ordered Hf<sub>0.5</sub>Ti<sub>0.5</sub>O<sub>2</sub> (Pnc2, #30) by DFT (r2SCAN) -> volume 11.3 Å³/atom
ZrI<sub>2</sub>Cl (Cmcm, #63) by r2SCAN+rVV10, from the optical spectrum -> plasma frequency ω<sub>p</sub> of the free electrons 2.31 eV
Ga<sub>3</sub>Sc<sub>2</sub>Lu<sub>3</sub>O<sub>12</sub> garnet by DFT (r2SCAN) -> static dielectric constant ε<sub>0</sub> 16.2
half-Heusler MgLiP by TASK -> calculated offset of the lowest direct gap above the band gap from the TASK meta-GGA 1.29 eV
PtThSi (P-6m2, #187) by DFT (r2SCAN) -> net spin moment 0.00 μ_B/atom
lithium aluminum selenide (I-42d, #122) by hybrid DFT (HSE06) -> formation enthalpy -1.24 eV per atom
strontium metaantimonate (R32, #155) by hybrid DFT (HSE06) -> net spin moment 0.00 μ_B/atom
Ta<sub>2</sub>SiTe<sub>2</sub> (R3m, #160), wavelength: 633, thickness: 10 by DFT (PBEsol) -> b* component in CIE L*a*b* color space -1, C* 9, α<sub>sol</sub> (flat surface) 55 %, visible light transmittance of a film 10 nm thick 38 %, hyperbolic bandwidth 0.06 eV, absolute reflectance anisotropy between polarizations at 633 nm 19 points
ScSbO<sub>4</sub> (P2/c, #13) by hybrid DFT (HSE06) -> net spin moment 0.00 μ_B/atom
MgLi<sub>5</sub>SiP (P-6m2, #187) by DFT (r2SCAN) -> calculated min. direct gap 1.42 eV
Sn<sub>2</sub>BaS<sub>5</sub> (Fd-3m, #227) by r2SCAN+rVV10 with independent particles and HSE06's gap -> spread in the absorption edge across light polarizations 0.00 eV, α at λ = 589 nm 0.00 per μm
Bi<sub>2</sub>ReZr<sub>3</sub>Hf<sub>3</sub> (P-62m, #189) by DFT (r2SCAN) -> energy above the lowest-energy combination of other phases 24 meV per atom, density of states at the Fermi energy 0.86 per eV per atom
BaSb<sub>2</sub>S<sub>4</sub> (P2<sub>1</sub>, #4) by r2SCAN+rVV10 -> ρ<sub>calc</sub> 4.31 g/cm³, energy above the lowest-energy combination of other phases 55 meV per atom, E<sub>coh</sub> per atom 3.84 eV per atom
ThRaTe<sub>4</sub> (P2<sub>1</sub>, #4) by r2SCAN+rVV10 -> net spin moment 0.00 μ_B/atom
CdNaKO<sub>2</sub> (C2/c, #15) by DFT (r2SCAN) -> net spin moment 0.00 μ_B/atom
Zr<sub>2</sub>PTe<sub>2</sub> (R-3m, #166) by DFT (r2SCAN) -> formation enthalpy -1.28 eV per atom
CdLiKSe<sub>2</sub> (P3m1, #156) by G₀W₀@r2SCAN (with r2SCAN's spin-orbit coupling added) -> calculated spin-orbit-corrected G0W0 minimum direct gap 2.65 eV, calculated offset of the smallest direct gap above the band gap in G0W0 with SOC 0.00 eV
CuSrTeF (P2<sub>1</sub>/m, #11) by DFT (r2SCAN) -> formation enthalpy -2.12 eV per atom
vanadium(V) oxide (Pnma, #62) by DFT (r2SCAN) -> high-frequency dielectric constant 4.86 [observed: V2O5 (Pmmn): electronic permittivity 4]
Mg<sub>5</sub>CaB<sub>4</sub> (P-6m2, #187) by DFT (r2SCAN) -> volume 15.4 Å³/atom
Th<sub>2</sub>KP<sub>3</sub> (P-3m1, #164) by DFT (r2SCAN) -> ρ<sub>calc</sub> 5.73 g/cm³, E<sub>coh</sub> per atom 5.19 eV per atom
rhombohedral Rb2KAu3As2 (R-3m), temperature: 600, bands: hse06, doping: 20 by r2SCAN's bands fitted to HSE06's (with spin-orbit coupling) -> E<sub>g</sub> used (HSE06+SOC, < 0 for band overlap) 1.59 eV
Zn<sub>2</sub>Ba<sub>3</sub>As<sub>2</sub>O<sub>2</sub> (R-3m, #166) by DFT (r2SCAN) -> formation enthalpy -1.72 eV per atom
Pd<sub>3</sub>Rb<sub>2</sub>Te<sub>4</sub> (Fddd, #70) by DFT (r2SCAN) -> calculated band gap 0.64 eV
AsTeCl (P2<sub>1</sub>/c, #14) by r2SCAN+D4 -> net spin moment 0.00 μ_B/atom
Li5AlB4 (R-3m) by DFT (r2SCAN) -> net spin moment 0.00 μ_B/atom
RhSrSi (Pnma, #62) by DFT (r2SCAN) -> average 700–1350 nm optical absorption per particle volume for a small spherical nanoparticle in water 6.6 μm² per μm³, average 400–700 nm optical absorption per particle volume for a small spherical nanoparticle in water 22.5 μm² per μm³
CuRa<sub>2</sub>AsF<sub>2</sub> (R3m, #160) by DFT (PBEsol) -> formation enthalpy -2.16 eV per atom
Ru<sub>2</sub>AcAs<sub>2</sub> (I4/mmm, #139) by r2SCAN+rVV10 -> ρ<sub>calc</sub> 9.65 g/cm³, energy above the lowest-energy combination of other phases 9 meV per atom, E<sub>coh</sub> per atom 5.51 eV per atom, density of states at the Fermi energy 0.59 per eV per atom
hexagonal rubidium antimonide by DFT (r2SCAN) -> formation enthalpy -0.51 eV per atom
AgHgCO<sub>3</sub>F (P-6, #174) by DFT (r2SCAN) -> ρ<sub>calc</sub> 6.54 g/cm³, E<sub>coh</sub> per atom 3.91 eV per atom
Zn4N2BrCl (P21) by at 0 K, r2SCAN -> largest linear electro-optic coefficient at constant strain 6.98 pm/V, clamped (n³r)_max 70.7 pm/V, maximum clamped n³r/ε (ε along the applied field) 2.38 pm/V